Computed values

| crystal | case | method | remark | result |
|---|---|---|---|---|
| amorphous Ga-Zn-O with Ga:Zn = 1:5 | O atom (bonded to 4 Zn; 3.86 Å from the defect) at interstitial H (charge +1; as a hydroxyl; nearest metals Zn at 2.4 Å, Zn at 2.6 Å, Zn at 2.6 Å, Zn at 2.6 Å and Zn at 2.7 Å) | r²SCAN | such values missed their lab check; a learned potential made the glass | nuclear quadrupole coupling constant C_Q of ¹⁷O 2.74 MHz; electric-field-gradient (EFG) asymmetry η 0.59 |
| InGaZnO4 (amorphous, low density, 5.53 g/cm³) | O atom (bonded to 3 In and 1 Zn; 3.37 Å from the defect) at interstitial H (charge -1; as H on metal; nearest metals Zn at 1.6 Å, Ga at 2.0 Å, Zn at 3.0 Å, Zn at 3.1 Å and In at 3.2 Å) | LAK on r²SCAN geometries | such values missed their lab check; a learned potential made the glass; usually not the lowest form at this charge | nuclear quadrupole coupling constant C_Q of ¹⁷O -1.88 MHz |
| amorphous 2:1:2 indium-gallium-zinc oxide | O atom (bonded to 3 In and 1 Zn; 3.10 Å from the defect) at an O vacancy holding one H (charge +1; as H on metal; the missing O was bonded to 3 In; nearest metals In at 2.1 Å, In at 2.1 Å, In at 2.6 Å, In at 3.3 Å and Zn at 3.5 Å) | LAK on r²SCAN geometries | such values missed their lab check; a learned potential made the glass | nuclear quadrupole coupling constant C_Q of ¹⁷O 1.80 MHz |
| amorphous 3:1:1 indium-gallium-zinc oxide | O atom (bonded to 4 In; 2.92 Å from the defect) at interstitial H (charge -1; as a hydroxyl; nearest metals Zn at 2.5 Å, Ga at 2.5 Å, Zn at 2.5 Å, In at 2.6 Å and In at 2.8 Å) | HSE06 on r²SCAN geometries | such values missed their lab check; a learned potential made the glass; it may ionize in a larger cell; metals trap two of the electrons, and in HSE06 such forms are almost never as stable as charge +1; includes a lasting rearrangement of the glass | nuclear quadrupole coupling constant C_Q of ¹⁷O 4.20 MHz |
| amorphous Ga-Zn-O with Ga:Zn = 1:2 | O atom (bonded to 1 Ga and 3 Zn at 1.93 to 2.02 Å), pristine, quenched model 1 | LAK on r²SCAN geometries | such values missed their lab check; a learned potential made the glass | nuclear quadrupole coupling constant C_Q of ¹⁷O 1.43 MHz |
| a-In2O3 | O atom (bonded to 3 In; 3.05 Å from the defect) at an O vacancy (charge 0; the missing O was bonded to 3 In; nearest metals In at 1.7 Å, In at 2.0 Å, In at 2.6 Å, In at 3.8 Å and In at 3.8 Å) | LAK on r²SCAN geometries | such values missed their lab check; a learned potential made the glass; it may ionize in a larger cell | nuclear quadrupole coupling constant C_Q of ¹⁷O 5.42 MHz |
| amorphous 5:1:6 indium-gallium-zinc oxide | O atom (bonded to 3 In; to 2 In and 1 Zn without the defect; 2.71 Å from the defect) at interstitial H (charge -1; as H on metal; nearest metals Zn at 1.6 Å, In at 2.0 Å, Zn at 3.0 Å, Ga at 3.1 Å and Zn at 3.2 Å) | r²SCAN | such values missed their lab check; a learned potential made the glass; usually not the lowest form at this charge | nuclear quadrupole coupling constant C_Q of ¹⁷O 2.83 MHz; electric-field-gradient (EFG) asymmetry η 0.65 |
| amorphous 1:1:2 indium-gallium-zinc oxide | O atom (bonded to 2 Ga and 1 Zn; 3.88 Å from the defect) at an O vacancy holding two H (charge 0; as two H on metals; the missing O was bonded to 2 In and 2 Zn; nearest metals Zn at 1.8 Å, In at 2.2 Å, In at 2.4 Å, Zn at 3.0 Å and Ga at 3.4 Å) | r²SCAN | such values missed their lab check; a learned potential made the glass | nuclear quadrupole coupling constant C_Q of ¹⁷O 4.83 MHz; electric-field-gradient (EFG) asymmetry η 0.72 |
| amorphous 1:3:6 indium-gallium-zinc oxide | O atom (bonded to 2 In and 1 Zn; to 1 In, 1 Ga and 2 Zn without the defect; 2.15 Å from the defect) at an O vacancy holding one H (charge +1; as H on metal; the missing O was bonded to 2 In, 1 Ga and 1 Zn; nearest metals In at 1.8 Å, Zn at 2.2 Å, Ga at 2.2 Å, In at 2.5 Å and Zn at 3.4 Å) | HSE06 on r²SCAN geometries | such values missed their lab check; a learned potential made the glass; includes a lasting rearrangement of the glass | nuclear quadrupole coupling constant C_Q of ¹⁷O 5.25 MHz |
| amorphous In-Ga-Zn oxide (In:Ga:Zn = 5:1:3) | O atom (bonded to 1 In and 3 Zn at 1.94 to 2.23 Å), defect-free, quenched sample 2 | r²SCAN with semicore states | such values missed their lab check; a learned potential made the glass | nuclear quadrupole coupling constant C_Q of ¹⁷O 3.46 MHz |
| a-Ga2O3 | O atom (bonded to 3 Ga; to 4 Ga without the defect; 2.69 Å from the defect) at an O vacancy (charge +2; the missing O was bonded to 4 Ga; nearest metals Ga at 1.9 Å, Ga at 2.1 Å, Ga at 2.4 Å, Ga at 2.6 Å and Ga at 3.1 Å) | r²SCAN | such values missed their lab check; a learned potential made the glass | nuclear quadrupole coupling constant C_Q of ¹⁷O 5.43 MHz; electric-field-gradient (EFG) asymmetry η 0.48 |
| amorphous 1:1:4 indium-gallium-zinc oxide | O atom (bonded to 1 In, 1 Ga and 1 Zn; 3.94 Å from the defect) at an O vacancy (charge 0; the missing O was bonded to 1 In, 1 Ga and 1 Zn; nearest metals Ga at 1.4 Å, Zn at 1.5 Å, In at 2.8 Å, Ga at 3.3 Å and Zn at 3.5 Å) | LAK on r²SCAN geometries | such values missed their lab check; a learned potential made the glass | nuclear quadrupole coupling constant C_Q of ¹⁷O 4.81 MHz |
| amorphous 4:2:3 indium-gallium-zinc oxide | O atom (bonded to 1 Ga and 2 Zn; 2.81 Å from the defect) at interstitial H (charge -1; as a hydroxyl; nearest metals Zn at 2.4 Å, Ga at 2.5 Å, Zn at 3.0 Å, In at 3.2 Å and Ga at 3.3 Å) | r²SCAN | such values missed their lab check; a learned potential made the glass; it may ionize in a larger cell; metals trap two of the electrons, and in HSE06 such forms are almost never as stable as charge +1; includes a lasting rearrangement of the glass | nuclear quadrupole coupling constant C_Q of ¹⁷O 4.95 MHz; electric-field-gradient (EFG) asymmetry η 0.25 |
| amorphous In-Zn oxide (In:Zn = 2:1) | O atom (bonded to 2 In and 2 Zn; 1.87 Å from the defect) at an O vacancy (charge +2; the missing O was bonded to 1 In and 3 Zn; nearest metals Zn at 2.0 Å, Zn at 2.0 Å, Zn at 2.3 Å, In at 2.7 Å and In at 3.3 Å) | LAK on r²SCAN geometries | such values missed their lab check; a learned potential made the glass | nuclear quadrupole coupling constant C_Q of ¹⁷O 2.21 MHz |
| amorphous 10:1:1 indium-gallium-zinc oxide | O atom (bonded to 3 In and 1 Ga; 3.21 Å from the defect) at an O vacancy holding one H (charge +1; as H on metal; the missing O was bonded to 3 In; nearest metals In at 2.1 Å, In at 2.2 Å, In at 2.3 Å, In at 3.5 Å and In at 3.8 Å) | LAK on r²SCAN geometries | such values missed their lab check; a learned potential made the glass | nuclear quadrupole coupling constant C_Q of ¹⁷O -2.00 MHz |
| amorphous 2:2:1 indium-gallium-zinc oxide | O atom (bonded to 3 Ga at 1.88 to 1.95 Å), pristine, quenched model 7 | LAK on r²SCAN geometries | such values missed their lab check; a learned potential made the glass | nuclear quadrupole coupling constant C_Q of ¹⁷O 5.98 MHz |
| amorphous 3:2:1 indium-gallium-zinc oxide | O atom (bonded to 1 In, 1 Ga and 1 Zn; 1.93 Å from the defect) at interstitial H (charge -1; as a hydroxyl; nearest metals Zn at 2.3 Å, In at 2.5 Å, Ga at 2.6 Å, In at 2.8 Å and In at 3.4 Å) | LAK on r²SCAN geometries | such values missed their lab check; a learned potential made the glass; it may ionize in a larger cell; metals trap two of the electrons, and in HSE06 such forms are almost never as stable as charge +1 | nuclear quadrupole coupling constant C_Q of ¹⁷O 4.31 MHz |
| amorphous 1:2:1 indium-gallium-zinc oxide | O atom (bonded to 1 In, 1 Ga and 1 Zn; to 2 In, 1 Ga and 1 Zn without the defect; 3.67 Å from the defect) at interstitial H (charge -1; as a hydroxyl; nearest metals In at 2.6 Å, Ga at 2.6 Å, In at 2.6 Å, Ga at 2.9 Å and Ga at 3.3 Å) | HSE06 on r²SCAN geometries | such values missed their lab check; a learned potential made the glass; metals trap two of the electrons, and in HSE06 such forms are almost never as stable as charge +1; includes a lasting rearrangement of the glass; the sign means little, as η is near 1 | nuclear quadrupole coupling constant C_Q of ¹⁷O 4.15 MHz |
| amorphous 4:1:1 indium-gallium-zinc oxide | O atom (bonded to 3 In at 2.00 to 2.11 Å), pristine, quenched model 2 | HSE06 on r²SCAN geometries | such values missed their lab check; a learned potential made the glass | nuclear quadrupole coupling constant C_Q of ¹⁷O 5.51 MHz |